DFT results

Q: What does r2SCAN+rVV10 give for the band of the Al-O stretch of O bonded to Al and Hf (mixed with the Hf-O stretch of O bonded to Al and Hf; one mode per cell) at the reacting site after the step O-H* + HfCl4 → O-HfCl3* + HCl on AlN(10-10) with OH and H coadsorbed one per site on all first-layer Al and N atoms respectively (lateral cell size 0.9 nm²) (remark: the product may have lower forms)?
A: The mean length of the stretching bonds is 1.729 Å, the Cartesian force constant between the bond's two atoms (along the bond) is 17.7 eV/Å² and the share of the named motion in the band is 55 %.